Simulation summary

## Cu1 P2 Si2 [No. 8]
r2SCAN results
net spin moment: 0.00 μ_B/atom

## B1 Cl1 H4 K2 [No. 115]
r2SCAN+rVV10 results
D_calc: 1.63 g/cm³
energy above the convex hull of competing phases: 7 meV/atom
cohesive energy per atom: 3.26 eV per atom

## LiCaCl3 [R-3c]
self-consistent phonons (a learned potential corrected by PBEsol, on DFT's structure as the potential relaxed it when warm) results
lowest dynamically stable temperature from SCPH with a PBEsol-corrected potential: 790 K
lowest static phonon frequency among modes that double the unit cell at room temperature from SCPH using a potential corrected to PBEsol: -32 1/cm
lowest optical phonon frequency at Γ in the static limit at room temperature from SCPH with a PBEsol-corrected interatomic potential: -36 1/cm
static frequency of the softest superlattice mode at room temperature from SCPH using an interatomic potential corrected to PBEsol: -36 1/cm
SCPH volume V at room temperature using an interatomic potential corrected to PBEsol: 24.67 Å^3/atom
σ^A(300 K) from SCPH with the geometry optimized by a PBEsol-corrected ML potential: 0.48

## Cl6 Cs1 Hg2 Sc1 [No. 12]
HSE06 results
calculated smallest direct band-gap energy Eg,dir: 3.60 eV

## double perovskite Ba2InNbO6
PBEsol results
net spin moment: 0.00 μ_B/atom

## NaGeP [R3m]
PBE results
net spin moment: 0.00 μ_B/atom

## As1 Cl1 O1 [No. 14]
r2SCAN+D4 results
net spin moment: 0.00 μ_B/atom

## Pb2SiO4 [C2]
r2SCAN results
D_calc: 6.64 g/cm³
experiment: density = 7.62 g/cm³ (M' form, single crystal)

## K1 S2 Sb1 [No. 15], temperature: 300, bands: hse06, carriers: holes, doping: 19
AMSET (r2SCAN's bands fitted to HSE06's, with spin-orbit coupling) results
AMSET-calculated hole mobility μh at room temperature: 9 cm²/Vs
second-best-axis μp at room temperature computed with AMSET: 9 cm²/Vs
POP share of the total hole scattering rate at room temperature (pure crystal): 100 %
1/τ_POP (holes, pure crystal, 300 K): 209.7 per ps
AMSET-calculated mobility at room temperature for a hole concentration of 10¹⁹ cm⁻³: 14 cm²/Vs
σ (p = 10¹⁹ cm⁻³, 300 K, AMSET): 23 S/cm

## CaMgPt2 [P4/mmm]
r2SCAN results
total solar absorptance of a smooth, flat surface: 29 %
plasmonic quality factor −ε1/ε2 at 633 nm: 1.07
spectral reflectance at 633 nm: 73 %
visible light transmission (VLT) at 10 nm film thickness: 32 %

## Al1 Ge1 K4 [No. 129]
r2SCAN results
formation energy per atom: -0.11 eV per atom

## Br6 Cs2 Te1 [No. 164]
r2SCAN+rVV10 results
net spin moment: 0.00 μ_B/atom

## Cs2ZrSCl4 [P4mm]
r2SCAN results
net spin moment: 0.00 μ_B/atom

## La2 N1 [No. 166]
r2SCAN results
atomic volume: 26.6 Å^3/atom

## Cl6 Cs2 Hg1 Pd1 [No. 139]
a calculation of effective masses (r2SCAN on HSE06's structure, without spin-orbit coupling) results
hole effective mass in the lightest direction: 1.23 m0
effective hole mass mh* along the direction of largest mass: 4.17 m0
energy separation between the highest and second-highest valence bands at the VBM k-point: 0.16 eV
minimum CB to CB+1 separation ΔE_min around the CBM: 1.51 eV
minimum splitting between the top two valence bands near the VBM: 0.06 eV
m*_max (electrons and holes, all directions, r²SCAN): 4.17 m0

## YGaC [Cmcm]
r2SCAN+rVV10 results
formation energy per atom: -0.47 eV per atom

## Be2 N2 Ra1 [No. 140]
r2SCAN results
formation energy per atom: -1.04 eV per atom

## B2 O9 W2 [No. 35]
r2SCAN results
D_calc: 4.14 g/cm³
energy above the convex hull of competing phases: 66 meV/atom
cohesive energy per atom: 6.48 eV per atom

## Ge1 Nb2 Ta1 [No. 131]
r2SCAN results
D_calc: 10.70 g/cm³
energy above the convex hull of competing phases: 94 meV/atom
cohesive energy per atom: 6.47 eV per atom
electronic density of states at the Fermi level N(EF): 0.97 per eV per atom

## As2 Pd7 Y1 [No. 139]
r2SCAN results
bulk modulus: 144 GPa

## orthorhombic Ca2Si [No. 62]
r2SCAN results
D_calc: 2.18 g/cm³
energy above the convex hull of competing phases: -43 meV/atom
cohesive energy per atom: 3.49 eV per atom
experiment: density = 2.17 g/cm³ (PbCl2 type)

## Ca1 Ga2 Te4 [No. 111]
r2SCAN+rVV10 results
atomic volume: 36.1 Å^3/atom

## Be1 O3 Th1 [No. 4]
r2SCAN+rVV10 results
D_calc: 7.72 g/cm³
cohesive energy per atom: 7.30 eV per atom

## NaBr3 [R-3m]
r2SCAN results
calculated smallest direct band-gap energy Eg,dir: 2.01 eV

## Ga4 Pt1 [No. 123]
r2SCAN results
calculated bandgap: 0.00 eV

## BiGeTe [P4/nmm], wavelength: 250, thickness: 10
r2SCAN results
smallest eigenvalue of the plasma frequency tensor: 4.28 eV
median-to-maximum ratio of the plasma frequencies along the three principal axes: 1
spectral reflectance at 250 nm: 51 %
plasmonic quality factor −ε1/ε2 at 250 nm: 0.61
L*: 88
a* (+ red, − green): 1

## Cd1 In1 P1 S1 [No. 31]
HSE06 results
net spin moment: 0.00 μ_B/atom

## In4 Sr1 [No. 139], wavelength: 633, thickness: 10
PBEsol results
CIELAB b*: -4
C*ab: 5
total solar absorptance of a smooth, flat surface: 33 %
visible light transmission (VLT) at 10 nm film thickness: 12 %
spectral width of the hyperbolic region: 0.20 eV
reflectance difference between polarizations at 633 nm: 2 points

## Ge2 N4 Na1 Y1 [No. 82]
a calculation of effective masses (r2SCAN on LDA's structure, without spin-orbit coupling) results
minimum directional electron effective mass: 0.32 m0
maximum directional electron effective mass: 0.37 m0
conduction-band density of states effective mass: 0.35 m0
vertical energy gap from the conduction band edge to the next band up: 1.35 eV
minimum CB to CB+1 separation ΔE_min around the CBM: 1.23 eV
mean hole effective mass mh*: 1.05 m0

## N2 Na1 Re1 [No. 194], temperature: 300
Boltzmann equation in PET-MAD, on a structure that the potential relaxed and DFT didn't results
average lattice thermal conductivity at room temperature from the Boltzmann transport equation with a machine-learned potential: 73.17 W/m-K
BTE-calculated κ_latt in the direction of easiest heat flow at room temperature (ML interatomic potential): 104.22 W/m-K
κL along the lowest-κ direction at room temperature (MLIP, BTE): 11.05 W/m-K
MLIP-based Boltzmann-transport lattice thermal conductivity anisotropy (highest/lowest direction) at room temperature: 9.43
MLIP-BTE average κ_lat at room temperature with no isotope scattering: 75.84 W/m-K
mean relative phonon linewidth at room temperature (BTE, machine-learning potential): 0.6 %

## Al1 Ga1 Ge1 O5 [No. 9]
HSE06 results
calculated bandgap: 5.24 eV

## Bi1 Cl6 Cs2 K1 [No. 148]
r2SCAN+rVV10 results
remark: without LO-TO splitting
highest-frequency Γ mode without LO–TO splitting: 271 1/cm